Calculated properties

1. zinc blende AlN with Mg on 16.7% of the cation sites and Ta on 8.33% of the cation sites, stress-free, one quasi-random Al36Mg8Ta4N48 cell: HSE06 on r2SCAN+rVV10 geometries (remark: this method missed its lab check) theoretical band gap (counting any defect levels) 1.75 eV
2. H interstitial near the amorphous HfO₂/amorphous SiO₂ interface, amorphous SiO₂ layer, 0.7 Å away from interface 2, bonded to 1 oxygen when the charge is +1 and to 1 hafnium when it is -1: TASK (remark: one site in one model; the H stays a proton, with its electrons on the stack's own atoms; its depth differs with its charge; the same calculation in HSE06 missed its lab check) U_eff (q = 0) -3.41 eV